Simulation summary

| formula | symmetry | functional | remark | energy of mixing from CuBr and AgBr in the F-43m structure [meV/atom] |
|---|---|---|---|---|
| CuAgBr2 | P-4m2, #115 | GGA-PBEsol | doubtful: the cell and its end members may not have kept one structure | 5.290 |